* amorphous InGaZnO₄ with a low mass density of 5.53 g cm⁻³, O atom (bonded to 2 In and 2 Ga; 3.70 Å from the defect) at interstitial H (charge -1; as H on metal; nearest metals Ga at 1.6 Å, Zn at 2.0 Å, Ga at 2.6 Å, Zn at 3.1 Å and In at 3.2 Å): HSE06 on r2SCAN geometries (remark: such values missed their lab check; a learned potential made the glass; usually not the lowest form at this charge) C_Q(¹⁷O) 4.37 MHz